{"compound": "O interstitial in low-density amorphous InGaZnO4 (4.75 g/cm³)", "system": "mean over sites", "method": "HISS + transition-state theory with r²SCAN prefactors", "remark": "a learned potential made the glass; not checked against measurements; a lower hop is often missed", "log10 of the lowest-barrier hop's rate per second (charge -2, the spare oxide ion moves on, at 100 °C)": 2.4, "log10 of the lowest-barrier hop's rate per second (charge -2, the spare oxide ion moves on, at 250 °C)": 5.4, "log10 of the lowest-barrier hop's rate per second (charge -2, the spare oxide ion moves on, at 400 °C)": 7.1}